First-principles data

- zinc-blende GaN [F-43m]: r2SCANh calculated smallest direct gap 2.93 eV; vs lab value: band gap 3.23 eV (zincblende, direct, modulated photoreflectance)